Simulation summary

o-Hf<sub>0.5</sub>Zr<sub>0.5</sub>O<sub>2</sub>(100)/a-SiO<sub>2</sub> heterostructure, O atom (bonded to 2 Zr at 2.05 to 2.18 Å and 1 Hf at 2.06 Å; 2.5 Å from the defect's centre; 2.9 Å into the orthorhombic Hf0.5Zr0.5O2 from the interface) at an O vacancy (charge -2; 1.8 Å into the orthorhombic Hf0.5Zr0.5O2 from the interface) in a stack by HSE06 ΔSCF (remark: atoms' shifts narrowly missed their lab check; one small model of the interface; the alloy is an ordered stand-in) → core-level O 1s binding-energy shift (relative to the same atom without the defect) -0.08 eV